Computed values

We ran r2SCAN on La<sub>2</sub>Si<sub>4</sub>CN<sub>6</sub> (Pnma) and found that its ⟨V<sub>Bader</sub>⟩(La) is 18.7 Å³, its ⟨V<sub>Bader</sub>⟩(Si) is 3.6 Å³, its ⟨V<sub>Bader</sub>⟩(C) is 18.2 Å³ and its ⟨V<sub>Bader</sub>⟩(N) is 15.2 Å³.
When PaPd6Cu (P4/mmm) is calculated with r2SCAN, the ⟨V<sub>Bader</sub>⟩(Pa) is 17.1 Å³, the ⟨V<sub>Bader</sub>⟩(Pd) is 16.2 Å³ and the ⟨V<sub>Bader</sub>⟩(Cu) is 12.3 Å³.
When Y<sub>2</sub>RuPtAl<sub>4</sub> (Amm2) is calculated with r2SCAN, the ⟨V<sub>Bader</sub>⟩(Y) is 15.9 Å³, the ⟨V<sub>Bader</sub>⟩(Ru) is 34.5 Å³, the ⟨V<sub>Bader</sub>⟩(Pt) is 35.5 Å³ and the ⟨V<sub>Bader</sub>⟩(Al) is 12.7 Å³.
When CeMgInBr<sub>6</sub> (P-31c) is calculated with r2SCAN+U, the ⟨V<sub>Bader</sub>⟩(Ce) is 21.2 Å³, the ⟨V<sub>Bader</sub>⟩(Mg) is 6.1 Å³, the ⟨V<sub>Bader</sub>⟩(In) is 33.3 Å³ and the ⟨V<sub>Bader</sub>⟩(Br) is 42.3 Å³.
We ran r2SCAN on CaMgSn6 (P4/mmm) and found that its ⟨V<sub>Bader</sub>⟩(Ca) is 14.6 Å³, its ⟨V<sub>Bader</sub>⟩(Mg) is 8.1 Å³ and its ⟨V<sub>Bader</sub>⟩(Sn) is 31.1 Å³.
We ran r2SCAN+rVV10 on C<sub>19</sub>H<sub>16</sub>N<sub>2</sub> (P-1) and found that its ⟨V<sub>Bader</sub>⟩(C) is 10.3 Å³, its ⟨V<sub>Bader</sub>⟩(H) is 6.7 Å³ and its ⟨V<sub>Bader</sub>⟩(N) is 14.5 Å³.
When BaMg6Si2 (P4/mmm) is calculated with r2SCAN, the ⟨V<sub>Bader</sub>⟩(Ba) is 27.1 Å³, the ⟨V<sub>Bader</sub>⟩(Mg) is 17.4 Å³ and the ⟨V<sub>Bader</sub>⟩(Si) is 39.7 Å³.
When SrScB<sub>12</sub> (P4/mmm) is calculated with r2SCAN, the ⟨V<sub>Bader</sub>⟩(Sr) is 16.3 Å³, the ⟨V<sub>Bader</sub>⟩(Sc) is 12.6 Å³ and the ⟨V<sub>Bader</sub>⟩(B) is 9.2 Å³.
When RaPa(PO<sub>4</sub>)<sub>2</sub> (C2/c) is calculated with r2SCAN, the ⟨V<sub>Bader</sub>⟩(Ra) is 27.4 Å³, the ⟨V<sub>Bader</sub>⟩(Pa) is 16.5 Å³, the ⟨V<sub>Bader</sub>⟩(P) is 2.7 Å³ and the ⟨V<sub>Bader</sub>⟩(O) is 14.5 Å³.
We ran r2SCAN on MgPt<sub>2</sub> (Pnma) and found that its ⟨V<sub>Bader</sub>⟩(Mg) is 5.0 Å³ and its ⟨V<sub>Bader</sub>⟩(Pt) is 20.5 Å³.
When Ag<sub>6</sub>SiO<sub>4</sub>(SO<sub>4</sub>) (I4<sub>1</sub>/amd) is calculated with r2SCAN, the ⟨V<sub>Bader</sub>⟩(Ag) is 17.8 Å³, the ⟨V<sub>Bader</sub>⟩(Si) is 2.8 Å³, the ⟨V<sub>Bader</sub>⟩(S) is 3.4 Å³ and the ⟨V<sub>Bader</sub>⟩(O) is 13.0 Å³.
When LaPd<sub>6</sub>B (R-3m) is calculated with r2SCAN, the ⟨V<sub>Bader</sub>⟩(La) is 20.5 Å³, the ⟨V<sub>Bader</sub>⟩(Pd) is 18.7 Å³ and the ⟨V<sub>Bader</sub>⟩(B) is 5.6 Å³.